Computed values

thermal atomic layer deposition of iridium on Ir(211) from Ir(MeCp)(chd) with H₂ as the co-reactant, doses: 10 Pa for 2 s then 100 Pa for 10 s, with 5 s purges, chd: 1,3-cyclohexadiene
functional: a mean-field microkinetic model on optB88-vdW//rev-vdW-DF2 (worse than guessing on published processes)
remark: this model missed its lab check; every site acts as a step edge in the model; the precursor already loosens a ligand as it lands; the model has no sink for the precursor's carbon, so any that stays limits growth; self-limited growth, with solid C favoured; growth that counts as self-limited may still rise with the dose
net growth per cycle (GPC) of Ir at 300 °C: 27 atoms/nm²

F at an interstitial site in amorphous In-Zn oxide (In:Zn = 1:3 at. ratio), fluoride site in the -1 state, F bound to 2 Zn (2.06, 2.10 Å), E_F at the CB edge, ref. ½F₂
functional: HSE06 hybrid DFT
remark: a learned potential made the glass; not checked against measurements; one site in one model
E_f (q = -1): -2.47 eV

pair of neutral Cr atoms in vacuum, lowest state identified, atoms colliding head-on, vs. initial relative kinetic energy
functional: scalar-relativistic MP2
remark: not checked against measurements; less sure, as one determinant describes the pair poorly; far from CCSD(T), as second order isn't enough
distance of closest approach r_0 at E = 10 eV: 1.137 Å

a-InGaZnO₄ (low density, 4.75 g/cc), O atom (bonded to 1 In, 1 Ga and 1 Zn; 1.97 Å from the defect) at interstitial H (charge -1; as a hydroxyl; nearest metals In at 2.6 Å, Zn at 2.7 Å, In at 2.7 Å, Ga at 3.0 Å and Ga at 3.1 Å)
functional: r2SCAN meta-GGA
remark: such values missed their lab check; a learned potential made the glass; metals trap two of the electrons, and in HSE06 such forms are almost never as stable as charge +1
¹⁷O QCC (C_Q): 4.84 MHz
quadrupolar asymmetry parameter η_Q: 0.59